DFT results

crystal  symmetry  system  functional  remark  result
triclinic O2Si  P-1, #2  neutral point defect V_Si (site 1 of 2), periodic cell with 36 atoms  PBEsol  -  total magnetization of the cell 4 Bohr magnetons
orthorhombic CeGe2LuMg  Cmmm, #65  point defect Si_Ge (next to 4 Ce, 1 Ge, 2 Lu and 2 Mg), x_Si = 25%  PBEsol  -  total magnetization of the cell 0.922 Bohr magnetons; largest local magnetic moment (spin contribution) 0.423 Bohr magnetons; near-Fermi-level density of states (DOS, window half-width ≈ 0.4 eV) 1.271 states/eV per atom; near-E_F spin polarization 39.69 %
rhombohedral CdSe2Zn  R3m, #160  neutral point defect V_Zn, periodic cell with 28 atoms  PBE  doubtful  total magnetization of the cell 0.001 Bohr magnetons
argutite (GeO2)  -  neutral point defect V_Ge, periodic cell with 24 atoms  mBJ  -  total magnetization of the cell 4 Bohr magnetons; largest local magnetic moment (spin contribution) 0.643 Bohr magnetons
trigonal MoS2Te2W  P3m1, #156  neutral point defect Mo_Te (next to 3 Mo), periodic cell with 24 atoms  rev-vdW-DF2  -  total magnetization of the cell 2.003 Bohr magnetons; largest local magnetic moment (spin contribution) 1.319 Bohr magnetons
tetragonal BaTiO3  P4mm  neutral H interstitial, 40-atom cell  r2SCAN  -  total magnetization of the cell 1 Bohr magnetons; largest local magnetic moment (spin contribution) 0.345 Bohr magnetons
MoSeTe  P-6m2  Bi substituting for Mo (next to 6 Se), 1 in 8  rev-vdW-DF2  doubtful  total magnetization of the cell 0.925 Bohr magnetons; largest local magnetic moment (spin contribution) 0.207 Bohr magnetons
rhombohedral AlN2Sc  R3m, #160  neutral point defect V_Al, periodic cell with 28 atoms  LDA  -  total magnetization of the cell 3 Bohr magnetons